[AM05] In2Au4SbAs (No. 139): heat of formation = 0.08 eV atom⁻¹
[BLYP] Ir7In (No. 225): heat of formation = 0.05 eV atom⁻¹
[SCAN] Hf4RuAlC2 (No. 187) (remark: doubtful: it includes the strain energy of another functional's geometry): heat of formation = -0.71 eV atom⁻¹
[r2SCAN meta-GGA] Mg2Zn3Te2O3 (No. 1): heat of formation = -1.36 eV atom⁻¹